First-principles data

- 4H-carborundum, carbon monovacancy (V_C), 4H, C(k) site, q = +2, defect concentration 1×10²⁰ cm⁻³, free-carrier scattering neglected: HSE06 (partly with r²SCAN force constants) + T-matrix and Boltzmann transport (remark: the same calculation in r2SCAN missed its lab check on dopants that give free carriers; the defect's scattering is probably a little low; from a small supercell, whose images affect the defect strongly; a lower structure may have been missed; this charge state may not be the stable one) in-plane (⊥ c) lattice thermal conductivity at 300 K 199 W/m·K, κ_ph(300 K) along c 176 W/m·K